* CH3C(O)CC(CH2)O* + O* -> CH3C(O)CC(CH)O* + OH* on Mo (110): optB88-vdW//rev-vdW-DF2 (remark: the same calculation in rev-vdW-DF2 missed its lab check) ΔE‡ from the separately adsorbed reactants 1.78 eV
* C15 HfZn2 [Fd-3m]: rev-vdW-DF2 (remark: not checked against measurements) enthalpy of formation at 298 K (harmonic approximation) -0.213 eV/atom